{"formula": "TlPbBiMg3In2O12", "sg": "#146", "case": "carriers: electrons", "xc": "DFT-HSE06", "m_e* (HSE06, lightest direction) [m0]": 0.29, "HSE06 electron effective mass along the heaviest direction [m0]": 0.30, "assured conduction-band density of states effective mass at the HSE06 level [m0]": 0.28, "electron complexity factor (HSE06)": 1, "assured N_v*K* for electrons (HSE06)": 1, "minimum same-k energy spacing from the lowest conduction band to the next near the conduction band minimum in HSE06 [eV]": 1.87}